- gas-phase electron-impact dissociative ionization e + AlH2Cl → AlHCl⁺ + H + 2e: r²SCAN-D4//ωB97X-D3(BJ) (remark: not checked against measurements) thermochemical reaction threshold ΔE(0 K) 10.96 eV
- gas-phase ion-pair formation e⁻ + Ir(allyl)(CO) → Ir(CO)⁻ + allyl⁺ + e⁻: CCSD(T)//ωB97X-D3(BJ) (remark: not checked against measurements) thermochemical reaction threshold ΔE(0 K) 9.67 eV
- the gas-phase dissociative electron attachment e⁻ + SnClBr2 → SnBr2⁻ + Cl: B2GP-PLYP-D3(BJ)//ωB97X-D3(BJ) (remark: not checked against measurements) thermochemical reaction threshold ΔE(0 K) 0.16 eV
- gas-phase ion-pair formation e⁻ + Ru(allyl)Br(CO)3 → Ru(allyl)(CO)3⁺ + Br⁻ + e⁻: B2GP-PLYP-D3(BJ)//ωB97X-D3(BJ) (remark: not checked against measurements) thermochemical reaction threshold ΔE(0 K) 6.64 eV
- the gas-phase dissociative ionization e⁻ + SnBr2I → SnBr2⁺ + I + 2 e⁻: r²SCAN-D4//ωB97X-D3(BJ) (remark: not checked against measurements) thermochemical reaction threshold ΔE(0 K) 10.39 eV
- the gas-phase dissociative electron attachment e⁻ + InBr2I → InBr2 + I⁻: r²SCAN-D4//ωB97X-D3(BJ) (remark: not checked against measurements) thermochemical reaction threshold ΔE(0 K) -0.48 eV
- gas-phase ion-pair formation e⁻ + TiMe4 → TiMe3⁺ + CH3⁻ + e⁻: CCSD(T)//ωB97X-D3(BJ) (remark: not checked against measurements) thermochemical reaction threshold ΔE(0 K) 9.63 eV
- electron-impact fragmentation of ZrO(OH)2 gas into the positive ion ZrO(OH)⁺ and the negative ion OH⁻: ωB97M-V//ωB97X-D3(BJ) (remark: not checked against measurements) thermochemical reaction threshold ΔE(0 K) 10.22 eV
- gas-phase ion-pair formation e⁻ + InMe(OH) → InMe⁺ + OH⁻ + e⁻: ωB97M-V//ωB97X-D3(BJ) (remark: not checked against measurements) thermochemical reaction threshold ΔE(0 K) 8.14 eV
- gas-phase dissociative ionization e⁻ + InMe2(O2CH) → InMe(O2CH) + CH3⁺ + 2 e⁻: B2GP-PLYP-D3(BJ)//ωB97X-D3(BJ) (remark: not checked against measurements) thermochemical reaction threshold ΔE(0 K) 12.49 eV
- electron-induced heterolytic cleavage MoOCl2 → MoOCl⁺ + Cl⁻ in the gas phase: CCSD(T)//ωB97X-D3(BJ) (remark: not checked against measurements; some of this molecule's thresholds have a large triples correction) thermochemical reaction threshold ΔE(0 K) 9.17 eV
- production of OH⁻ plus ZrCl(OH) by dissociative attachment of a free electron to vapor-phase ZrCl(OH)2: CCSD(T)//ωB97X-D3(BJ) (remark: not checked against measurements; a ground state's spin is unsure) thermochemical reaction threshold ΔE(0 K) 3.99 eV
- the gas-phase dissociative electron attachment e⁻ + AlMe2(NHMe) → AlMe(NHMe)⁻ + CH3: PBE0-D3(BJ)//ωB97X-D3(BJ) (remark: not checked against measurements) thermochemical reaction threshold ΔE(0 K) 2.54 eV
- the gas-phase dissociative ionization e⁻ + AlPhCl → AlPh + Cl⁺ + 2 e⁻: B2GP-PLYP-D3(BJ)//ωB97X-D3(BJ) (remark: not checked against measurements) thermochemical reaction threshold ΔE(0 K) 16.49 eV
- gas-phase electron-impact dissociative ionization TiCl3(OSiH3) + e⁻ → Cl⁺ + TiCl2(OSiH3) + 2e⁻: B2GP-PLYP-D3(BJ)//ωB97X-D3(BJ) (remark: not checked against measurements) thermochemical reaction threshold ΔE(0 K) 16.99 eV
- electron-induced heterolytic cleavage CoH(CO)2 → Co(CO)2⁺ + H⁻ in the gas phase: CCSD(T)//ωB97X-D3(BJ) (remark: not checked against measurements) thermochemical reaction threshold ΔE(0 K) 8.42 eV
- the gas-phase ion-pair formation e⁻ + Y(SH)2 → Y(SH)⁺ + SH⁻ + e⁻: PBE0-D3(BJ)//ωB97X-D3(BJ) (remark: not checked against measurements) thermochemical reaction threshold ΔE(0 K) 7.75 eV
- gas-phase electron-impact dissociative ionization SeBr2 + e⁻ → Br⁺ + SeBr + 2e⁻: PBE0-D3(BJ)//ωB97X-D3(BJ) (remark: not checked against measurements) thermochemical reaction threshold ΔE(0 K) 13.80 eV
- gas-phase dissociative electron attachment e⁻ + SiCl3(NMe2) → SiCl3⁻ + NMe2: PBE0-D3(BJ)//ωB97X-D3(BJ) (remark: not checked against measurements) thermochemical reaction threshold ΔE(0 K) 1.15 eV
- GeH⁺ + OH + 2e⁻ channel in electron ionization of gas-phase GeH(OH): PBE0-D3(BJ)//ωB97X-D3(BJ) (remark: not checked against measurements) thermochemical reaction threshold ΔE(0 K) 12.00 eV
- free-electron attachment to gas-phase Si(OSiH3) producing the atomic silicon anion and neutral SiH3O: PBE0-D3(BJ)//ωB97X-D3(BJ) (remark: not checked against measurements) thermochemical reaction threshold ΔE(0 K) 3.62 eV
- the gas-phase dissociative ionization e⁻ + Ru(iPrCp) → Ru⁺ + iPrCp + 2 e⁻: r²SCAN-D4//ωB97X-D3(BJ) (remark: not checked against measurements; an atom's spin-orbit lowering may be too small) thermochemical reaction threshold ΔE(0 K) 10.62 eV
- the gas-phase dissociative electron attachment e⁻ + InMe(NMe2) → InMe⁻ + NMe2: r²SCAN-D4//ωB97X-D3(BJ) (remark: not checked against measurements) thermochemical reaction threshold ΔE(0 K) 0.76 eV
- the gas-phase dissociative electron attachment e⁻ + AsO2Br → AsOBr⁻ + O: CCSD(T)//ωB97X-D3(BJ) (remark: not checked against measurements) thermochemical reaction threshold ΔE(0 K) 1.18 eV